Computed values

Within r2SCAN+rVV10 with PBEsol's Born charges and ε∞, Y-doped rock-salt MgO (2 Y replacing Mg, 1 Mg vacancy, 16 formula units) (lowest arrangement found, stress-free, space group C2, pseudocubic axes a ≤ b ≤ c, single domain at 0 K and fixed strain) (remark: this method missed its lab check; r2SCAN+rVV10 misses the rise in permittivity seen in real (Be,Mg)O films) is found to have a mean static dielectric constant ε0 of 13.1, an εs along a of 11.6, a b-axis static k value of 13.9 and a static k value in the c direction of 13.9.

Within DFT (PBEsol), Pca2_1 HfO2:Mg with 3.12% Mg on the cation sublattice and 1.56% compensating plus 1.56% uncompensated V_O on the O sublattice (stress-free, one quasi-random Hf31MgO62 cell) (remark: not checked against measurements) is found to have a mean static relative permittivity at constant strain of 22.2, an orientationally averaged ε∞ of 5.24, a κ along the long axis a (static, fixed strain) of 19.6, an ε22^S (static) of 24.1 and an ε33^S (static, polar axis c) of 22.9.

Sc-V co-doped m-HfO2 (P21/c), 6.25 cat% Sc and 6.25 cat% V (stress-free, one quasi-random Hf28Sc2V2O64 cell) was studied in HSE06 hybrid DFT, where its mean static relative permittivity at constant strain equals 19.4, its lowest principal static dielectric constant at constant strain equals 14.7, its middle eigenvalue of the static dielectric tensor at fixed strain equals 20.3 and its highest principal component of the static clamped-strain permittivity equals 23.0.

Within r2SCAN+rVV10, Ba-W co-doped m-ZrO2 (P21/c), 3.12 cat% Ba and 3.12 cat% W (stress-free, one quasi-random Zr30BaWO64 cell) is found to have a mean static relative permittivity at constant strain of 21.3, a lowest principal static dielectric constant at constant strain of 17.3, a middle eigenvalue of the static dielectric tensor at fixed strain of 22.4 and a highest principal component of the static clamped-strain permittivity of 24.2.

tetragonal (P42/nmc) ZrO2 with Ca on 6.25% of the cation sites and Mo on 6.25% of the cation sites (stress-free, one quasi-random Zr28Ca2Mo2O64 cell) was studied in DFT-LDA (remark: the same calculation in r2SCAN+rVV10 missed its lab check), where its mean static relative permittivity at constant strain equals 38.8, its lowest principal static dielectric constant at constant strain equals 29.7, its middle eigenvalue of the static dielectric tensor at fixed strain equals 34.7 and its highest principal component of the static clamped-strain permittivity equals 51.9.

Sr-site-substituted SrTiO3 in the perovskite structure (4 Ba per 8 f.u.) (one quasi-random cell, (111) film clamped to the lattice of SrRuO3, space group Cc, pseudocubic axes a ≤ b ≤ c, single domain at 0 K and fixed strain) was studied in DFT-LDA (remark: the same calculation in r2SCAN+rVV10 missed its lab check; functionals disagree over twofold along one direction; for one orientation of the dopants; the cell is polar, so this may be a frozen ferroelectric's response; omits the quantum motion that keeps real SrTiO3 non-polar), where its mean static dielectric constant ε0 equals 360, its static out-of-plane permittivity equals 318, its εs along a equals 352, its b-axis static k value equals 352 and its static k value in the c direction equals 377.

polar o-HfO2 co-doped with cation-site Y (3.12%) and anion-site H (1.56%) (stress-free, one quasi-random Hf31YO63H cell) was studied in r2SCAN meta-GGA, where its mean static relative permittivity at constant strain equals 21.5, its κ along the long axis a (static, fixed strain) equals 19.0, its ε22^S (static) equals 23.3 and its ε33^S (static, polar axis c) equals 22.3.

polar orthorhombic (Pca21) HfO2 with Sr on 6.25% of the cation sites and Ta on 12.5% of the cation sites (stress-free, one quasi-random Hf26Ta4Sr2O64 cell) was studied in HSE06 hybrid DFT, where its mean static relative permittivity at constant strain equals 24.4, its κ along the long axis a (static, fixed strain) equals 20.1, its ε22^S (static) equals 28.0 and its ε33^S (static, polar axis c) equals 25.3.

indium- and fluorine-doped TiO2 anatase (1 In in place of titanium and 1 F in place of oxygen in 16 formula units) (lowest arrangement found, stress-free, space group Pmm2, the ideal anatase cell's axes a ≤ b, single domain at 0 K and fixed strain) was studied in DFT (PBEsol) (remark: the same calculation in r2SCAN+rVV10 missed its lab check; a very soft mode makes the permittivity uncertain along one axis; functionals disagree over twofold along one direction; the cell is polar, so this may be a frozen ferroelectric's response), where its mean static dielectric constant ε0 equals 88.2, its εs along a equals 54.5, its b-axis static k value equals 183 and its static k value in the c direction equals 27.1.

Within HSE06 hybrid DFT, polar orthorhombic (Pca21) Hf0.5Zr0.5O2 with Sr on 3.12% of the cation sites and W on 3.12% of the cation sites (stress-free, one quasi-random Hf15Zr15SrWO64 cell) is found to have a mean static relative permittivity at constant strain of 24.4, a κ along the long axis a (static, fixed strain) of 20.6, an ε22^S (static) of 26.4 and an ε33^S (static, polar axis c) of 26.1.

tetragonal (P42/nmc) ZrO2 with V on 3.12% of the cation sites and N on 1.56% of the anion sites (stress-free, one quasi-random Zr31VO63N cell) was studied in r2SCAN meta-GGA (remark: the same calculation in r2SCAN+rVV10 missed its lab check), where its mean static relative permittivity at constant strain equals 53.4, its lowest principal static dielectric constant at constant strain equals 18.8, its middle eigenvalue of the static dielectric tensor at fixed strain equals 69.2 and its highest principal component of the static clamped-strain permittivity equals 72.1.

Within DFT (PBEsol), Ba-site co-substituted BaZrO3 perovskite (1 Bi + 1 Na, 8-f.u. cell) (lowest arrangement found, stress-free, space group Pm, pseudocubic axes a ≤ b ≤ c, single domain at 0 K and fixed strain) (remark: the same calculation in r2SCAN+rVV10 missed its lab check; a very soft mode makes the permittivity uncertain along one axis; the cell is polar, so this may be a frozen ferroelectric's response; its force constants are noisier than usual) is found to have a mean static dielectric constant ε0 of 51.8, an εs along a of 46.8, a b-axis static k value of 59.5 and a static k value in the c direction of 49.1.

Ba-site-substituted BaZrO3 in the perovskite structure (1 Mg per 8 f.u.) (stress-free, space group Amm2, pseudocubic axes a ≤ b ≤ c, single domain at 0 K and fixed strain) was studied in DFT (PBEsol) (remark: the same calculation in r2SCAN+rVV10 missed its lab check; the cell is polar, so this may be a frozen ferroelectric's response), where its mean static dielectric constant ε0 equals 37.2, its εs along a equals 38.4, its b-axis static k value equals 36.5 and its static k value in the c direction equals 36.5.

t-phase HfO2 (P42/nmc) with 3.12% Be (cation-site basis) and 1.56% compensating O vacancies (O-site basis) (clamped to the polar phase's (111) plane at -2% biaxial strain, in its own lowest orientation, one quasi-random Hf31BeO63 cell) was studied in DFT-LDA (remark: the same calculation in r2SCAN+rVV10 missed its lab check; the tetragonal cell is distorted, and is tetragonal only on average), where its mean static relative permittivity at constant strain equals 28.2, its static κ normal to the film at fixed strain, fourfold axis about 55° off the film normal equals 29.8, its lowest principal static dielectric constant at constant strain equals 19.9, its middle eigenvalue of the static dielectric tensor at fixed strain equals 32.2 and its highest principal component of the static clamped-strain permittivity equals 32.5.

Within r2SCAN+rVV10 with PBEsol's Born charges and ε∞, defective BaZrO3 in the perovskite structure with 1 O vacancy and 2 Zr-site Ga per 8 f.u. (lowest arrangement found, stress-free, space group Amm2, pseudocubic axes a ≤ b ≤ c, single domain at 0 K and fixed strain) (remark: this method missed its lab check; its symmetry isn't settled) is found to have a mean static dielectric constant ε0 of 39.1, an εs along a of 37.3, a b-axis static k value of 37.3 and a static k value in the c direction of 42.6.

Pca2_1 HfO2:Mg with 3.12% Mg on the cation sublattice and 1.56% compensating plus 3.12% uncompensated V_O on the O sublattice (stress-free, one quasi-random Hf31MgO61 cell) was studied in HSE06 hybrid DFT (remark: not checked against measurements), where its mean static relative permittivity at constant strain equals 20.8, its orientationally averaged ε∞ equals 4.63, its κ along the long axis a (static, fixed strain) equals 18.3, its ε22^S (static) equals 22.0 and its ε33^S (static, polar axis c) equals 22.1.